DFT results

Calculations on the reaction Hf-N + HCl → Hf-Cl + H-N of one molecule with one Hf-N bond in a-Hf2Si2O5N2 (at one 2.12 Å bond picked for a low transition state, with the attacked Hf bonded to 3 O and 2 N, and the leaving N to 1 Si and 2 Hf at angles of 99° and 135° to the bond, with the molecule beside it, before it reacts) with r2SCAN+rVV10 (remark: a learned potential made the glass) yield a d(Hf–N) between the attacked and leaving atoms of 2.14 Å, a Hf···Cl separation of the attacked centre and the guest molecule's Cl of 3.09 Å, a d(Cl_molecule–H_transferred) of 1.31 Å and a distance of the transferred hydrogen atom from the leaving nitrogen atom of 3.03 Å.